Simulation summary

NH3 on Pt(111) precovered with 0.25 ML O in fcc sites, (2×2) cell, not dissociated, surface concentration 0.94E14 cm-2
functional: rev-vdW-DF2
shortest bond from adsorbate N to surface Pt: 2.14 Å